GGA-PBEsol run on rhombohedral CaIn2PbCl6 (R3, No. 146) finished: hole mass (harmonic mean over directions) = 2.661 m_e
PBEsol+D3(BJ) run on SO2 (Aea2) finished: hole mass (harmonic mean over directions) = 2.109 m_e
GGA-PBEsol run on trigonal MgCd3Zn2Te6 (P3m1, No. 156) finished: hole mass (harmonic mean over directions) = 0.240 m_e, shear modulus (Hill average) = 15.11 GPa, Young's modulus (Hill average) = 40.52 GPa, elastic constant C11 = 62.77 GPa, elastic constant C12 = 32.76 GPa
rVV10 run on C5H5ClIAs (P21/m) (remark: doubtful) finished: hole mass (harmonic mean over directions) = 2.561 m_e
r²SCAN run on hexagonal beryllium nitride, (0001) in-plane biaxial strain of +1.5% finished: hole mass (harmonic mean over directions) = 0.770 m_e, energy relative to the unstrained cell = 5.216 meV/atom, mean in-plane stress, positive in tension = 8.266 GPa
r²SCAN+SOC run on fergusonite LuNbO4 (C2/c), -1% uniaxial strain along [010] finished: hole mass (harmonic mean over directions) = 1.965 m_e, energy relative to the unstrained cell = 0.808 meV/atom, uniaxial stress, positive in tension = -2.205 GPa
vdW-DF2 run on triclinic ordered SnS0.5Se1.5 (P-1, No. 2) (remark: doubtful) finished: hole mass (harmonic mean over directions) = 0.937 m_e
DFT-LDA run on monoclinic ordered Al0.75Ga0.25O (C2, No. 5), (001) in-plane biaxial strain of +1% finished: hole mass (harmonic mean over directions) = 1.253 m_e
r²SCAN run on orthorhombic AgCNS, uniaxially strained by +1% along [001] finished: hole mass (harmonic mean over directions) = 0.967 m_e, energy relative to the unstrained cell = 0.057 meV/atom, uniaxial stress, positive in tension = 0.111 GPa
r²SCAN+D3(BJ) run on monoclinic C4H8Cl2N8Zn (P21/c, No. 14), under 1.5 GPa (remark: doubtful) finished: hole mass (harmonic mean over directions) = 6.291 m_e
mTASK run on orthorhombic ordered Ba0.25Sr0.75Se0.25Te0.75 (Amm2, No. 38) finished: hole mass (harmonic mean over directions) = 0.523 m_e
GLLB-SC run on trigonal bismuth telluride (Bi2Te3) (P-3m1, No. 164), (0001) in-plane biaxial strain of +1% finished: hole mass (harmonic mean over directions) = 0.493 m_e [measured: unstrained Bi2Te3 (R-3m): hole mass 0.2 m_e (300 K)]
TPSS run on orthorhombic TaSbO5 (Pmc21, No. 26) finished: hole mass (harmonic mean over directions) = 2.149 m_e
r²SCAN+rVV10 run on trigonal zirconium molybdate (ZrMo2O8) (P-3m1, No. 164), uniaxial ε_[11-20] = +2%, ε_⊥ = 0 (remark: doubtful) finished: hole mass (harmonic mean over directions) = 3.207 m_e
r²SCAN run on monoclinic Cd3BeS2Te2 (Pm, No. 6), (001) in-plane biaxial strain of -0.75% finished: hole mass (harmonic mean over directions) = 0.305 m_e, energy relative to the unstrained cell = 1.044 meV/atom, mean in-plane stress, positive in tension = -0.703 GPa
HSE run on rhombohedral Rb2KAu3Bi2 (R-3m, No. 166), +1.5% [0001]/[11-20] shear strain (remark: doubtful) finished: hole mass (harmonic mean over directions) = 0.405 m_e